Calculated properties

At the B3LYP-D4/C-PCM level, the first intermediate in the aqueous oxidation of the Si-Si bond of Si(OH)3-SiH2OH (a cluster model of silicon) by H2O2 (3 further explicit waters, etchant at 1 mol/L, multistep oxidation; at this point: adduct) shows a Si(central)–Si(leaving) bond length of 2.374 Å.
According to r²SCAN+rVV10//rev-vdW-DF2, HCOOH* dissociation to CHOH* + O* on O/Ru(0001) with an initial coverage of 5.9 O atoms/nm² (surface cell area 1.02 nm²) (remark: the same calculation in rev-vdW-DF2 missed its lab check on clean surfaces' barriers; the barrier may be too high, as the path starts above the reactants' lowest state; any barrier to entering the layer is left out) has a transition-state energy relative to the gas-phase reactant of 0.02 eV.
At the PBEsol ΔSCF on HSE06 geometries level, a C atom (bonded to 4 Si at 1.79 to 1.86 Å; 2.8 Å from the defect's centre; 1.6 Å into the 4H-SiC from the interface at the Si face (0001) of 4H-SiC) at interstitial H (charge 0; spin moment 1 μB; 1.2 Å into the amorphous SiO2 from the interface at the Si face (0001) of 4H-SiC) in a stack of 4H-SiC/SiO2 heterostructure formed on the polar faces (remark: atoms' shifts narrowly missed their lab check; one small model of the interface; the mean of any spin-split line) shows a C 1s core-level shift (CLS) referenced to the average binding energy inside the 4H-SiC with the defect absent of -0.67 eV.
According to transition-state theory with Eckart tunneling on PW6B95-D3(BJ)//ωB97X-D3(BJ), the gas-phase ligand exchange Pt(CH3)2(cod) + Al(CH3)2Cl → Pt(CH3)(cod)Cl + Al(CH3)3 (cod: 1,5-cyclooctadiene) (remark: not checked against measurements; part of the path wasn't followed, so the barrier may be higher; overstated, as the saddle lies below the reactants) has a log₁₀[k_∞(100 °C)/(cm³ molec⁻¹ s⁻¹)] of -16.5, a log₁₀[k_∞(200 °C)/(cm³ molec⁻¹ s⁻¹)] of -16.0, a log₁₀[k_∞(300 °C)/(cm³ molec⁻¹ s⁻¹)] of -15.9 and a log₁₀[k_∞(400 °C)/(cm³ molec⁻¹ s⁻¹)] of -15.9.
At the r²SCAN+rVV10//rev-vdW-DF2 level, CH3N(CH3)CH2CHN(CH3)CH3* → CH3N(CH3)CH2CH* + N(CH3)2* on Al-terminated NiAl(100) (remark: the same calculation in rev-vdW-DF2 missed its lab check) shows a forward barrier E_a,fwd, referenced to the adsorbed reactant of 0.89 eV.
According to r2SCAN, an O atom (bonded to 2 In and 1 Ga; 3.99 Å from the defect) at interstitial H (charge -1; as H on metal; nearest metals Ga at 1.5 Å, In at 2.3 Å, Ga at 2.3 Å, Ga at 3.5 Å and Ga at 3.5 Å) in amorphous In-Ga oxide (In:Ga = 1:5) (remark: such values missed their lab check; a learned potential made the glass; usually not the lowest form at this charge; includes a lasting rearrangement of the glass) has a C_Q(¹⁷O) of 3.95 MHz and an EFG asymmetry parameter η of 0.56.
According to r²SCAN+rVV10, interstitial As in galena (PbS) (Fm-3m) (remark: the guest may have taken a host atom's site) has a QTAIM charge of the As atom with the defect in the +3 charge state of 0.78 e.
At the r²SCAN on HSE06 geometries level, a pair made of Zr substituting for Hf and F substituting for O in baddeleyite-type HfO2 (charge 0, spin 1/2, on the O site with 3 Hf at a mean 2.08 Å, about C1 symmetry, nucleus: Hf with 7 O at 2.03 to 2.25 Å, 3.37 Å from the atom with the most spin) shows a spin density integrated over the atom's Voronoi cell of 0.028 electrons.
According to HSE06 ΔSCF on r²SCAN geometries, Ga on Al's site next to La on Al's site in alpha-Al2O3 (R-3c) (charge -2, atom: Ga with 6 O at 2.06 to 2.51 Å, part of the defect) (remark: such values missed their lab check, which had only other elements) has a Ga 2p core-level shift with respect to Ga_Al in the 0 charge state of -2.99 eV.
At the HSE06 on r²SCAN geometries level, an O atom (bonded to 2 Ga and 2 Zn; 3.53 Å from the defect) at an O vacancy with one H 4.8 Å away (charge -1; as H on metal; the missing O was bonded to 1 In and 2 Zn; the metals nearest to the vacant site are In at 1.4 Å, Zn at 2.0 Å, Zn at 2.5 Å, Zn at 3.1 Å and Zn at 3.3 Å) in amorphous oxide with a metal composition of In:Ga:Zn = 1:1:2 (remark: such values missed their lab check; a learned potential made the glass; metals trap two of the electrons, and in HSE06 such forms are almost never as stable as charge +1) shows a C_Q(¹⁷O) of -1.48 MHz.
According to optB88-vdW//rev-vdW-DF2, the reaction Ta(NH3)(Cp)* → Ta(NH2)(Cp)* + H* on N-terminated ε-TaN(10-11) (remark: this method puts whole depositions too far uphill) has a reaction energy for separately adsorbed reactants and products of -1.54 eV.
According to PBEsol on rescaled r²SCAN geometries, a C interstitial in O2 Ru1 (#136) (minimum-energy position, for CH4 decomposing to dissolved C and free H2) (remark: not checked against measurements; run without spin, though r2SCAN would give the crystal moments) has a solution energy without ZPE correction of 4.30 eV and a ZPE-corrected solution energy (ZPE from r2SCAN) of 3.84 eV.